r2SCAN run on rutile GeO2 (P42/mnm), +2.4% uniaxial strain along [110], other dimensions held finished: energy relative to the unstrained cell = 7.661 meV/atom, uniaxial stress, positive in tension = 11.21 GPa